DFT results

Q: What does r2SCAN give for CuPd6Sb2 (space group P-62m)?
A: The ΔE_f is -0.30 eV per atom.

Task: estimate the PBEsol result for pyrite-type PtO2 (under biaxial strain of +2.4% in the (111) plane).
Answer: volume per atom 10.2 Å³/atom

Task: estimate the HSE06+D3(BJ) result for TiPtS2Se2 (space group Pm).
Answer: calculated band gap 0.84 eV

Q: What does r2SCAN+D3(BJ) give for BNH5F (space group Cmc21)?
A: The calculated E_g (direct) is 6.778 eV.

Task: estimate the r2SCAN result for Fr2CuCl5 (space group P4/mmm) (-1.5% biaxial strain in the (001) plane).
Answer: lattice constant a 7.191 Å, length of lattice vector c 5.217 Å, ρ 4.227 g/cm3, mean nearest-neighbor separation 2.648 Å, smallest first-neighbour distance of chlorine 2.277 Å and longest Cl–neighbour distance in the first coordination sphere 2.609 Å

Task: estimate the MACE-MPA-0 (machine-learned potential) result for Re4Fe2CoNi3 (space group P4mm).
Answer: volume per atom 12.7 Å³/atom

Q: What does PET-OMat-S (machine-learned potential) give for HfMo5 (space group Cmmm)?
A: The volume per atom is 16.5 Å³/atom.

Q: What does SCAN give for TiZrTaSe6 (space group P3m1)?
A: The density of states within about 0.2 eV of the Fermi energy is 0.367 states/eV per atom.

Task: estimate the PBEsol result for NiPtAl2 (space group P4/mmm) (+3% [100]/[001] shear strain).
Answer: density of states within about 0.2 eV of the Fermi energy 0.415 states/eV per atom, mean Fermi velocity ⟨v_F⟩ 6.587 10⁵ m/s, strain energy 4.029 meV/atom and shear stress σ_s 3.308 GPa

Task: estimate the HSE06 result for Al5BNP3As2 (space group Pm) (under biaxial strain of +1% in the (100) plane).
Answer: lattice constant a 6.403 Å, unit cell dimension b 3.699 Å, length of lattice vector c 9.042 Å, ρ 3.121 g/cm3, mean nearest-neighbor separation 2.129 Å and smallest first-neighbour distance of nitrogen 1.563 Å

Task: estimate the HSE06+D3(BJ) result for LiH4PCO3 (space group P21/c) (+1.2% [010] uniaxial strain).
Answer: calculated band gap 7.62 eV

Q: What does MACE-MPA-0 (machine-learned potential) give for Y2CuAgO4 (space group P-6m2)?
A: The K_0 is 106 GPa.

Task: estimate the r2SCAN result for LuCu4 (space group I4/m) (using the LuAg4 cell parameters).
Answer: density of states within about 0.2 eV of the Fermi energy 0.333 states/eV per atom, single-crystal elastic constant C11 9.80 GPa, single-crystal elastic constant C12 16.12 GPa, single-crystal elastic constant C13 17.39 GPa, single-crystal elastic constant C33 2.72 GPa and single-crystal elastic constant C44 22.63 GPa

Q: What does HSE06 give for Bi4SSeTe4 (space group R3m) (-1% [11-20] uniaxial strain)?
A: The calculated band gap is 0.51 eV.

Q: What does GAM give for NdAlSi2 (space group P-3m1) (+1.6% biaxial strain in the (0001) plane)?
A: The total magnetic moment per atom is 0.95 μB per atom.

In experiments on unstrained Cr2B (tetragonal, I4/mcm), the band gap is 0 eV (metallic, no gap).
Task: estimate the HSE06 result for Cr2B (space group I4/mcm) (-1% uniaxial strain along [001]).
Answer: calculated band gap 0.00 eV

Q: What does revTPSS give for RbReO3Cl (space group P21/m) (remark: doubtful: it includes the strain energy of another functional's geometry)?
A: The ΔE_f is -1.34 eV per atom.

Task: estimate the TM result for RuPd3Ir2Si3 (space group Imm2) (remark: doubtful: it includes the strain energy of another functional's geometry).
Answer: energy per atom referenced to the Amm2 atomic arrangement 0.730 meV/atom

Task: estimate the AM05 result for TiCrIrZn (space group F-43m) (AFM ↑↑↓↓).
Answer: density of states within about 0.4 eV of the Fermi energy 0.666 states/eV per atom, maximum local spin moment 2.443 μ_B and total energy with respect to the solution started from parallel spins 213.5 meV per Cr atom

Q: What does r2SCAN give for LaCuAg3Si2 (space group Amm2) ((001) plane strained biaxially by +3%, remaining dimensions unchanged) (remark: doubtful)?
A: The strain energy is 19.85 meV/atom.

In the lab, unstrained Sc2S3 (Fddd) shows a band gap of 2.78 eV.
Q: What does LDA give for Sc2S3 (space group Fddd) (+0.8% [001] uniaxial strain)?
A: The calculated band gap is 0.86 eV.

Task: estimate the LDA result for Zr6GeSb2 (space group P-62m) (42% unlike-species pairs, P-62m ordering).
Answer: density of states within about 0.4 eV of the Fermi energy 0.635 states/eV per atom

Task: estimate the r2SCAN result for Cu6GaSb (space group Pmm2).
Answer: longest Ga–neighbour distance in the first coordination sphere 2.748 Å

Task: estimate the HSE06 result for V3WCo2Ge3 (space group Amm2).
Answer: calculated band gap 0.00 eV